Simulation summary

Formula; Symmetry; Theory; Remark; Heat of formation [eV/atom]; measured
tetragonal BaWO4; -; mBEEF; -; -2.9; formation enthalpy = -402 kcal/mol (298 K)
Cd6HgTe7; R3m; DFT-r2SCAN; -; -0.5; -
WPt6Ti5; Cmmm; r2SCAN-L; doubtful: it includes the strain energy of another functional's geometry; -0.8; -
NbNiSi; Imm2; SevenNet-0 (machine-learned potential); -; -0.7; -
Ga2Al2NAs3; Cm; PET-OMat-S (machine-learned potential); -; -0.4; -
MoPd8; I4/mmm; DFT-HSE06; -; -0.1; -
Ga5AlAs4Sb2; P3m1; DFT-r2SCAN; -; -0.4; -
FeAg2; Pnma; DFT-r2SCAN; doubtful: it includes the strain energy of another functional's geometry; 0.3; -